First-principles data

r2SCAN run on a-InZnO (In:Zn = 5:1), In atom (bonded to 6 O at 2.09 to 2.45 Å), defect-free, melt-quenched sample 3 (remark: such values missed their lab check, which had only other elements; a learned potential made the glass) finished: indium-115 quadrupolar coupling C_Q = -313 MHz, EFG asymmetry parameter η = 0.40